According to LAK on r2SCAN geometries, a Zn atom (bonded to 4 O at 1.94 to 2.08 Å) in low-density non-crystalline InGaZnO$_4$ (mass density 5.24 g/cm³) (sample 8, generated by quenching, no defect introduced) (remark: such values missed their lab check; a learned potential made the glass) has a ⁶⁷Zn NMR quadrupolar coupling parameter C_Q of 21.2 MHz.